Computed values

At the PBEsol level, hcp Y (P63/mmc) shows a lowest ω<sub>opt</sub>(Γ) (< 0 if imaginary) of 89.81 1/cm.

According to MACE-MPA-0 (machine-learned potential), KYHf<sub>2</sub>O<sub>6</sub> (Amm2) has a lowest ω<sub>opt</sub>(Γ) (< 0 if imaginary) of -51.18 1/cm.